DFT results

amorphous HfO2 with 6.7×10¹⁴ OH/cm², reaction O-H* + SiH3Cl → O-SiH3* + HCl, 1.19 nm² surface unit cell
functional: r2SCAN+rVV10
remark: this method missed its lab check on barriers; a lower path may exist; one patch of a glass that a learned potential made; other bonds change too
ΔE‡ (from the adsorbed state): 0.93 eV
saddle-point energy relative to the isolated reactants: 0.25 eV